First-principles data

Crystal, Space group, Method, Remark, ΔEf [eV/atom], observed
tetragonal silver silicide Ag6Si, "P4/mmm, no. 123", r2SCAN, -, 0.12, -
rhombohedral BiBa2SbO6, "R-3, no. 148", PBEsol, -, -2.17, -
tetragonal chromium platinum nitride Cr3PtN, "P-4m2, no. 115", r2SCAN, -, -0.52, -
cubic Na-Ba-Zn-Bi compound NaBaZnBi, "F-43m, no. 216", MACE-MPA-0 (machine-learned potential), -, -0.42, -
Mg4Sn3S7, Imm2, r2SCAN, -, -1.07, -
tetragonal Pt4GeSi, "P4/mmm, no. 123", LDA, doubtful: it includes the strain energy of another functional's geometry, -0.57, -
monoclinic sodium ruthenium oxide NaRuO3, "P21/m, no. 11", r2SCAN, -, -1.37, -
triclinic C26H26I2N2S3, "P-1, no. 2", PBEsol+D3(BJ), doubtful: it includes the strain energy of another functional's geometry, -0.03, -
LaPdP, P63/mmc, HSE06, doubtful: it includes the strain energy of another functional's geometry, -1.53, -
hexagonal Cr2N, -, PBEsol, -, -0.54, "formation enthalpy -0.445 eV/atom (298.15 K, combustion calorimetry)"
orthorhombic Hf-Nb-Ga compound Hf2NbGa, "Cmcm, no. 63", HSE06, -, -0.27, -
monoclinic strontium calcium niobium oxide Sr2CaNbO6, "C2/m, no. 12", MACE-MPA-0 (machine-learned potential), -, -2.85, -
triclinic Cu4Sr4TeSSe4, "P-1, no. 2", PBEsol, -, -1.09, -
trigonal SnMg2S2Te, "P3m1, no. 156", SevenNet-0 (machine-learned potential), -, -0.89, -
C28H14Br2N4, P-1, rVV10, -, -0.01, -
orthorhombic palladium silicide Pd5Si3, "Cmmm, no. 65", r2SCAN-L, doubtful: it includes the strain energy of another functional's geometry, -0.32, -